DFT results

At the rigid-ion Morse (force field) level, a (0001)-oriented surface of α-quartz germanium dioxide (P3121, #152) (t_film = 9.6 Å) shows a surface formation energy of 1.22 J m⁻².
At the LDA level, the (11-20) surface of CrZnTe2 (R-3m) (5.9 Å film) (remark: not the ground state; doubtful: it includes the strain energy of another functional's geometry) shows a surface formation energy of 0.77 J m⁻².
At the r2SCAN+D4 level, a (100)-oriented surface of orthorhombic Hg3CdMgS5 (Imm2, #44) (t_film = 8.3 Å) shows a surface formation energy of 0.44 J m⁻².
According to SevenNet-l3i5 (machine-learned potential), a (010)-oriented surface of orthorhombic BiGaNi2 (Pmc21, #26) (t_film = 18.0 Å) has a surface formation energy of 0.58 J m⁻².
At the PBEsol level, a (110)-oriented surface of CuAu-type PtNi (t_film = 5.7 Å) shows a surface formation energy of 2.46 J m⁻².
According to r2SCAN+D3(BJ), a (001)-oriented surface of rock-salt sodium fluoride (Fm-3m, #225) (t_film = 9.0 Å) (remark: doubtful: it includes the strain energy of another functional's geometry) has a surface formation energy of 0.53 J m⁻².
According to MACE-MPA-0 (machine-learned potential), a (111)-oriented surface of α-iron (t_film = 10.6 Å) has a surface formation energy of 2.70 J m⁻². Measurements on Fe (Im-3m) find a mean surface energy of 2 J/m² (rounded value).
At the PBEsol level, a (100)-oriented surface of tetragonal LaSbTe (P4/nmm, #129) (t_film = 8.7 Å) shows a surface formation energy of 0.81 J m⁻².